First-principles data

PBEsol on r2SCAN+rVV10 geometries gives a wurtzite-phase AlN (0001) layer between two grounded Al-terminated NiAl (001) contacts (8 cation planes thick, CsCl-type NiAl strained to fit the film, abrupt single-domain model) (remark: not checked against measurements; the electrode is strained by up to 6.0%) a normal component of the electric field within the film (negative if directed against the polarisation) of 4.9 MV/cm. r2SCAN+rVV10 with HSE06 band edges + a hydrogenic model with r2SCAN's band mass gives Bi incorporated on the Sn sublattice in α-SnO (in the growth that favours it most, with chemical potentials relative to the elements of 0 eV for Bi and 0 eV for Sn) (remark: an unsure finite-size correction; not checked against measurements) a defect formation energy ΔHD,q (q = 0, EF = EV) of 1.29 eV. ωB97M-V//ωB97X-D3(BJ) gives the gas-phase dissociation TiEtCl⁻ (rearranged) → TiEt⁻ + Cl (remark: not checked against measurements; a ground state's spin is unsure) a dissociation energy D_0 of 4.98 eV. LAK on r2SCAN geometries gives heavily tellurium-doped 3C-SiC (F-43m, doping concentration 1.5×10²¹ cm⁻³, 3.12% C-site substitution) (periodic array of neutral dopants, at the undoped r2SCAN lattice, no spin-orbit coupling) (remark: the same calculation in HSE06 missed its lab check; the mass is rough, as the band is strongly mixed) a m*_opt (electrons) of 0.417 mₑ and a ħω_p of 3.16 eV. r²SCAN gives an O atom (bonded to 3 In; 1.78 Å from the defect) at interstitial H (charge +1; as a hydroxyl; nearest metals In at 2.5 Å, In at 2.6 Å, In at 2.8 Å, In at 2.9 Å and In at 2.9 Å) in amorphous In-Ga oxide (In:Ga = 3:1) (remark: not checked against measurements; a learned potential made the glass; without the cell's charged background, about 0.2 eV higher per unit of positive charge; with the core hole its sign may differ) an initial-state O 1s binding energy relative to the average for oxygen in the defect-free film of 0.22 eV and an initial-state ΔBE(O 1s) vs. the same atom without the defect of 0.26 eV. r2SCAN+rVV10 gives the reaction HfCl4 → HfCl3* + Cl* at a full inhibitor layer of aniline (bound by aniline → C6H6N* + ½ H2; 4.5 per nm²) on clean TiN (100) facet (1.78 nm² cell) (remark: not checked against measurements; other bonds change too; the inhibitors move aside, over an unknown barrier) a reaction energy with the products still adsorbed, referenced to the separated reactants of -1.27 eV. RPBE ΔSCF on r2SCAN+rVV10 geometries gives a C atom (in CH4, which has no bond to the surface; bonded to 4 H) of reacted CH3 (turned into CH4 (with H from the slab, with no bond to the surface)) on Ru(0001) with 1 ML of H in fcc sites (coverage 0.99 per nm²) (remark: other products may be lower) a binding energy of the C 1s photoemission line (zero at the Fermi level, calibrated using one measured line) of 284.18 eV. r²SCAN predicts that V_O defect in amorphous Ga-Zn oxide, Ga/Zn = 1/5 (28 sampled sites that can trap electrons, Fermi level at the conduction band minimum) (remark: a learned potential made the glass; not checked against measurements) has a fraction of sites for which q = 0 is the stable charge state of 61 % and a fraction of sites for which q = +2 is the stable charge state of 39 %.